HSE06 gives tetragonal CaCoPdGe2 [No. 119] a lowest optical phonon frequency at Γ (imaginary shown as negative) of 97.09 cm-1.
MACE-MPA-0 (machine-learned potential) gives tetragonal MgVIr4Ga2 [No. 123] a lowest optical phonon frequency at Γ (imaginary shown as negative) of 72.31 cm-1.
r2SCAN+D3(BJ) predicts that triclinic C18H12N6NiS4 [No. 2] (P = 3 GPa) has a lowest optical phonon frequency at Γ (imaginary shown as negative) of 54.65 cm-1.
PBEsol gives tetragonal Au5NiBi [No. 123] a lowest optical phonon frequency at Γ (imaginary shown as negative) of 46.97 cm-1.
PET-OMAD-S (machine-learned potential) predicts that Cu9In4 [P-43m] (at 2.5 GPa) has a lowest optical phonon frequency at Γ (imaginary shown as negative) of 24.08 cm-1.
PBEsol predicts that rhombohedral CdSiCl6 [No. 148] has a lowest optical phonon frequency at Γ (imaginary shown as negative) of 69.27 cm-1.
PBEsol predicts that orthorhombic Zr2Ga3 [No. 63] has a lowest optical phonon frequency at Γ (imaginary shown as negative) of 39.88 cm-1.
r²SCAN gives cubic Ba2MgUO6 [No. 225] ((111) plane strained biaxially by +1%) a lowest optical phonon frequency at Γ (imaginary shown as negative) of -37.35 cm-1, an average electronic part of the relative permittivity of 4.050, a long-wavelength refractive index n∞ averaged over polarisation directions of 2.013 and an optical birefringence (extraordinary minus ordinary) of -0.004.